Calculations on Au2PTe3I2 in Pm, monoclinic with PET-OMAD-S (machine-learned potential) (remark: doubtful: the cell and its end members may not have kept one structure) yield an enthalpy of mixing ΔH_mix from the Pmma end members AuTe2I and AuP2I of 4.552 meV per atom.